First-principles data

[PBEsol on HSE06 geometries] wurtzite ZnO (space group P6_3mc), copper on the zinc site complexed with fluorine on the oxygen site, charge +1, spin 1/2, about Cs symmetry, nucleus: Zn with 4 O at 1.96 to 2.01 Å, 3.15 Å from the atom with the most spin, mean of 2 alike (remark: the isotropic part lacks core polarization): isotropic ⁶⁷Zn hyperfine coupling a = -0.57 MHz, axial ⁶⁷Zn hyperfine coupling b (A∥ = a + 2b) = 1.45 MHz
[hybrid DFT (HSE06)] monoclinic ZnGaInO4 (space group P2/m), antisite zinc on the gallium sublattice complexed with antisite zinc on the gallium sublattice, Ga and Zn ordered in rows, charge -1, spin 1/2, about Cs symmetry, nucleus: Zn with 4 O at 1.96 to 2.04 Å, part of the defect, 2.04 Å from the atom with the most spin, mean of 2 alike (remark: the isotropic part lacks core polarization): isotropic ⁶⁷Zn hyperfine coupling a = -12.8 MHz, axial ⁶⁷Zn hyperfine coupling b (A∥ = a + 2b) = -0.57 MHz